Simulation summary

[PBE0-D3(BJ)/SMD//B3LYP-D4] the aqueous cleavage of the Si-O bond of Si(NH2)3-OSiH3 (a cluster model of silicon oxynitride) by two HF, 3 further explicit waters, etchant at 1 mol/L, its parts already together, associative path (remark: this method missed its lab check; probably overstates the barrier, as another protonated group would leave first): overall free-energy barrier ΔG‡ (25 °C, largest climb from the reactants or any earlier minimum) = 72.5 kJ mol⁻¹, log10 of the per-bond transition state theory rate in s⁻¹ at 25 °C with 1 M preformed etchant complex = 0.1
[ωB97M-V/C-PCM//B3LYP-D4] Si–Si bond scission by HF2⁻ in water for the silicon model cluster Si(SiH3)F2–SiH3, 2 additional explicit water molecules, 1 M etchant, associative mechanism (remark: this method missed its lab check): overall free-energy barrier ΔG‡ (25 °C, largest climb from the reactants or any earlier minimum) = 60.4 kJ mol⁻¹, log10(k_Eyring/s⁻¹) per bond at 25 °C with 1 mol/L etchant = 2.2
[ωB97M-V/SMD//B3LYP-D4] the aqueous cleavage of the Ga-Sb bond of Ga(OH)2(H2O)-SbH2 (a cluster model of GaSb) by HF, 3 further explicit waters, etchant at 1 mol/L, an alternative to the lowest path found, a path on which the metal first binds the new group (remark: this method missed its lab check; the metal has fewer neighbors than in many solids, so may react far more easily than its film; the metal may hold too few waters; ωB97M-V's barriers on metals are below measured ones): overall free-energy barrier ΔG‡ (25 °C, largest climb from the reactants or any earlier minimum) = 109.2 kJ mol⁻¹
[r2SCAN-D4/SMD//B3LYP-D4] aqueous oxidation of the Si-Sb bond of SiH2(OH)-SbH2 (a cluster model of antimony-doped silicon) by H2O2 with F⁻, extra explicit H2O: 3, etchant: 1 M and preassociated, oxidation: multistep (remark: this method missed its lab check): overall free-energy barrier ΔG‡ (25 °C, largest climb from the reactants or any earlier minimum) = 56.6 kJ mol⁻¹, log10 of the per-bond transition state theory rate in s⁻¹ at 25 °C with 1 M preformed etchant complex = 2.9
[ωB97M-V/C-PCM//B3LYP-D4] the aqueous cleavage of the Si-N bond of Si(NH2)(OH)2-NHSiH3 (a cluster model of silicon nitride) by water (helped by NH3), 3 further explicit waters, etchant at 1 mol/L, associative path (remark: this method missed its lab check; ωB97M-V's Si-N barriers are far below those from measured etch rates): overall free-energy barrier ΔG‡ (25 °C, largest climb from the reactants or any earlier minimum) = 60.4 kJ mol⁻¹, log10(k_Eyring/s⁻¹) per bond at 25 °C with 1 mol/L etchant = 2.2
[LC-ωPBE-D3(BJ)/SMD//B3LYP-D4] aqueous-phase HF attack cleaving the Mo–N linkage of the MoO2(OH)-NHMoO2OH cluster representing an oxidized molybdenum nitride surface, microsolvated by 3 extra waters, 1 mol/L etchant, metal binds the entering ligand first (remark: this method missed its lab check; the metal has fewer neighbors than in many solids, so may react far more easily than its film; the metal may hold too few waters; ωB97M-V's barriers on metals are below measured ones; forms with a further bridge, which can be much lower, were left out): overall free-energy barrier ΔG‡ (25 °C, largest climb from the reactants or any earlier minimum) = 23.9 kJ mol⁻¹, log10(k_Eyring/s⁻¹) per bond at 25 °C with 1 mol/L etchant = 8.6
[ωB97M-V/C-PCM//B3LYP-D4] H3PO4 cleavage of the Ti-N bond in Ti(NH2)3-NHTi(NH2)3, a cluster model of N-rich Ti nitride, in aqueous solution, microsolvated by 3 extra waters, 1 mol/L etchant, metal binds the entering ligand first (remark: this method missed its lab check; the metal has fewer neighbors than in many solids, so may react far more easily than its film; the metal may hold too few waters; ωB97M-V's barriers on metals are below measured ones; forms with a further bridge, which can be much lower, were left out): overall free-energy barrier ΔG‡ (25 °C, largest climb from the reactants or any earlier minimum) = 48.0 kJ mol⁻¹, log10(k_Eyring/s⁻¹) per bond at 25 °C with 1 mol/L etchant = 4.4
[PBE0-D3(BJ)/SMD//B3LYP-D4] aqueous-phase Si–N bond scission in the SiCN cluster model Si(CH3)(NH2)2-NHSiH3 by HO2⁻ without O–O cleavage in the anion, 3 additional explicit H₂O, etchant at 1 mol L⁻¹, alternative pathway (associative) rather than the lowest found (remark: this method missed its lab check; ωB97M-V's Si-N barriers are far below those from measured etch rates): overall free-energy barrier ΔG‡ (25 °C, largest climb from the reactants or any earlier minimum) = 58.4 kJ mol⁻¹
[ωB97M-V/SMD//B3LYP-D4] HF attack on a MoO2(OH)-OMoO2OH cluster representing MoO3 with Mo–O bond rupture in aqueous medium, microsolvated by 6 extra waters, 1 mol/L etchant, metal binds the entering ligand first (remark: this method missed its lab check; the metal has fewer neighbors than in many solids, so may react far more easily than its film; the metal may hold too few waters; ωB97M-V's barriers on metals are below measured ones; forms with a further bridge, which can be much lower, were left out): overall free-energy barrier ΔG‡ (25 °C, largest climb from the reactants or any earlier minimum) = 51.0 kJ mol⁻¹, log10(k_Eyring/s⁻¹) per bond at 25 °C with 1 mol/L etchant = 3.9
[r2SCAN-D4/SMD//B3LYP-D4] the aqueous cleavage of the Ge-Si bond of Ge(OH)3-SiH3 (a cluster model of SiGe) by F⁻ with NH4⁺, 3 further explicit waters, etchant at 1 mol/L, its parts already together, associative path (remark: this method missed its lab check; ωB97M-V's barriers for Ge and SiGe are far above those from measured etch rates): overall free-energy barrier ΔG‡ (25 °C, largest climb from the reactants or any earlier minimum) = 146.2 kJ mol⁻¹, log10 of the per-bond transition state theory rate in s⁻¹ at 25 °C with 1 M preformed etchant complex = -12.8
[ωB97M-V/SMD//B3LYP-D4] aqueous-phase rupture of the Ge–Si linkage in GeH3-SiH3, a cluster mimicking SiGe, by OH⁻ in the presence of N(CH3)4⁺, reactants plus 3 explicit H2O, preformed etchant complex conc. 1 M, direct non-adduct route (remark: this method missed its lab check; ωB97M-V's barriers for Ge and SiGe are far above those from measured etch rates): overall free-energy barrier ΔG‡ (25 °C, largest climb from the reactants or any earlier minimum) = 108.3 kJ mol⁻¹, log10 of the per-bond transition state theory rate in s⁻¹ at 25 °C with 1 M preformed etchant complex = -6.2
[ωB97M-V/SMD//B3LYP-D4] Si–N bond-breaking reaction between H2F3⁻ and a cluster mimicking silicon nitride (Si(NHSiH3)(NH2)2-NHSiH3) under aqueous conditions, 3 additional explicit water molecules, 1 M etchant, associative mechanism (remark: this method missed its lab check; probably overstates the barrier, as another protonated group would leave first; ωB97M-V's Si-N barriers are far below those from measured etch rates): overall free-energy barrier ΔG‡ (25 °C, largest climb from the reactants or any earlier minimum) = 42.0 kJ mol⁻¹, log10(k_Eyring/s⁻¹) per bond at 25 °C with 1 mol/L etchant = 5.4